{"formula": "Ti2VS4Se2", "sg": "P3m1, #156", "case": "biaxially strained by -1% in the (0001) plane", "xc": "PBE+D3(BJ)", "out-of-plane strain normal to (0001) [%]": 0.902}
{"formula": "Sr2CaV2O6", "sg": "Imm2", "xc": "r²SCAN", "magnetic moment [μB per atom]": 0.36}